Ge2ZrTiO8 in Imm2 by HSE06 -> calculated density 5.465 g cm⁻³, average nearest-neighbour interatomic distance 1.900 angstrom, unit cell dimension a 6.382 angstrom, lattice parameter b 6.510 angstrom, c-axis length 6.032 angstrom, ⟨d⟩ from the Ge site to its 6 NNs 1.915 angstrom
MgSnTe2 in R-3m by r2SCAN -> calculated density 5.607 g cm⁻³, average nearest-neighbour interatomic distance 3.061 angstrom, unit cell dimension a 4.363 angstrom, c-axis length 42.92 angstrom, ⟨d⟩ from the Mg site to its 6 NNs 3.017 angstrom
rock-salt ZrN in Fm-3m, +1.2% uniaxial strain along [001] by r2SCAN -> calculated density 7.191 g cm⁻³, average nearest-neighbour interatomic distance 2.288 angstrom, smallest first-neighbour distance of zirconium 2.288 angstrom, longest Zr–X distance (X = first-shell neighbor) 2.321 angstrom, average transverse strain -0.211 % [experimental value: unstrained ZrN (fcc, Fm-3m): density = 7.09 g/cm³]
LuPtP in P-6m2 by r2SCAN -> calculated density 12.22 g cm⁻³, average nearest-neighbour interatomic distance 2.573 angstrom, unit cell dimension a 4.070 angstrom, c-axis length 3.798 angstrom, ⟨d⟩ from the Lu site to its 12 NNs 3.021 angstrom
cubic boron nitride, ε_[001] = +1.2%, uniaxial by HSE06 -> calculated density 3.517 g cm⁻³, average nearest-neighbour interatomic distance 1.561 angstrom, smallest first-neighbour distance of nitrogen 1.561 angstrom, longest N–X distance (X = first-shell neighbor) 1.561 angstrom, average transverse strain -0.208 % [experimental value: unstrained BN (cubic, zincblende, F-43m): density = 3.48 g/cm³ (theoretical density)]
Mg2CoZn2Ag in C2/m by r2SCAN -> calculated density 6.129 g cm⁻³, average nearest-neighbour interatomic distance 2.628 angstrom, unit cell dimension a 8.642 angstrom, lattice parameter b 4.981 angstrom, c-axis length 5.330 angstrom, conventional unit cell angle β 125.2 °
Cd2PAt in I-42d by r2SCAN -> calculated density 5.805 g cm⁻³, average nearest-neighbour interatomic distance 2.655 angstrom, unit cell dimension a 6.493 angstrom, c-axis length 12.64 angstrom, ⟨d⟩ from the Cd site to its 2 NNs 2.478 angstrom
A15 V3Sb by r2SCAN -> calculated density 7.729 g cm⁻³, average nearest-neighbour interatomic distance 2.525 angstrom, unit cell dimension a 4.905 angstrom, ⟨d⟩ from the Sb site to its 12 NNs 2.742 angstrom [experimental value: a = 4.92 Å (Cr3Si type (A15))]
strontium hexafluoroplumbate in Fm-3m by HSE06 -> calculated density 3.779 g cm⁻³, average nearest-neighbour interatomic distance 2.107 angstrom, unit cell dimension a 8.956 angstrom, ⟨d⟩ from the Pb site to its 6 NNs 2.063 angstrom
Au2CdSiTe4 in I-42m by r2SCAN -> calculated density 7.024 g cm⁻³, average nearest-neighbour interatomic distance 2.642 angstrom, unit cell dimension a 6.327 angstrom, c-axis length 12.34 angstrom, ⟨d⟩ from the Au site to its 4 NNs 2.724 angstrom
TiTa3 in P4/mmm by r2SCAN -> calculated density 13.77 g cm⁻³, average nearest-neighbour interatomic distance 2.850 angstrom, unit cell dimension a 4.657 angstrom, c-axis length 3.285 angstrom, ⟨d⟩ from the Ta site to its 8 NNs 2.850 angstrom
Fe2AlSi in Fm-3m by r2SCAN -> calculated density 6.483 g cm⁻³, average nearest-neighbour interatomic distance 2.403 angstrom, avg. distance from Fe to its 8 NNs 2.403 angstrom
BiAs3S2Te4 in R3m by r2SCAN+D3(BJ) -> calculated density 6.329 g cm⁻³, average nearest-neighbour interatomic distance 2.786 angstrom, unit cell dimension a 4.007 angstrom, c-axis length 57.06 angstrom, first-shell ⟨d⟩ at the As site 2.850 angstrom
CoNiCu10 in C2/m by r2SCAN -> calculated density 9.169 g cm⁻³, average nearest-neighbour interatomic distance 2.509 angstrom, unit cell dimension a 8.394 angstrom, lattice parameter b 7.590 angstrom, c-axis length 4.356 angstrom, conventional unit cell angle β 100.6 °
KMg4Bi3 in R-3m by HSE06 -> calculated density 4.901 g cm⁻³, average nearest-neighbour interatomic distance 2.966 angstrom, unit cell dimension a 4.827 angstrom, c-axis length 38.45 angstrom, first-shell ⟨d⟩ at the Bi site 2.985 angstrom
AlB3As4 in R3m by r2SCAN -> calculated density 4.706 g cm⁻³, average nearest-neighbour interatomic distance 2.111 angstrom, unit cell dimension a 3.525 angstrom, c-axis length 35.32 angstrom, first-shell ⟨d⟩ at the As site 2.125 angstrom
nickel gallium sulfide in I-4 by r2SCAN -> calculated density 3.796 g cm⁻³, average nearest-neighbour interatomic distance 2.265 angstrom, unit cell dimension a 5.293 angstrom, c-axis length 10.20 angstrom, ⟨d⟩ from the Ni site to its 4 NNs 2.256 angstrom
LuRhH6 in R-3m by r2SCAN -> calculated density 7.506 g cm⁻³, average nearest-neighbour interatomic distance 1.721 angstrom, unit cell dimension a 4.336 angstrom, c-axis length 11.58 angstrom, ⟨d⟩ from the Lu site to its 12 NNs 2.387 angstrom
Cd3HgSe2Te2 in P3m1 by r2SCAN -> calculated density 6.160 g cm⁻³, average nearest-neighbour interatomic distance 2.721 angstrom, unit cell dimension a 4.495 angstrom, c-axis length 14.65 angstrom, ⟨d⟩ from the Hg site to its 4 NNs 2.812 angstrom
Li2B2STe2Se in C2 by r2SCAN -> calculated density 4.274 g cm⁻³, average nearest-neighbour interatomic distance 2.181 angstrom, unit cell dimension a 10.65 angstrom, lattice parameter b 6.045 angstrom, c-axis length 5.635 angstrom, conventional unit cell angle β 120.6 °
Ti5W4 in P-3m1 by r2SCAN -> calculated density 11.09 g cm⁻³, average nearest-neighbour interatomic distance 2.575 angstrom, unit cell dimension a 4.578 angstrom, c-axis length 8.039 angstrom, ⟨d⟩ from the Ti site to its 8 NNs 2.791 angstrom
NbCuZn in P-6m2 by r2SCAN -> calculated density 8.531 g cm⁻³, average nearest-neighbour interatomic distance 2.556 angstrom, unit cell dimension a 4.246 angstrom, c-axis length 2.765 angstrom, ⟨d⟩ from the Cu site to its 11 NNs 2.707 angstrom
LaIrSiP in P4/nmm by r2SCAN -> calculated density 8.086 g cm⁻³, average nearest-neighbour interatomic distance 2.464 angstrom, unit cell dimension a 4.149 angstrom, c-axis length 9.310 angstrom, first-shell ⟨d⟩ at the P site 2.234 angstrom
NaKSeS in P3m1 by HSE06 -> calculated density 2.453 g cm⁻³, average nearest-neighbour interatomic distance 2.712 angstrom, unit cell dimension a 4.973 angstrom, c-axis length 5.474 angstrom, ⟨d⟩ from the Na site to its 6 NNs 3.284 angstrom